[r²SCAN] TaC in Fm-3m, N at a vacancy trap on the Ta sublattice (remark: not checked against measurements): log10 of the vacancies per host atom needed to trap half of the N (100 °C) = -37.5, log10 of the vacancies per host atom needed to trap half of the N (400 °C) = -21.3, log10 of the vacancies per host atom needed to trap half of the N (800 °C) = -13.9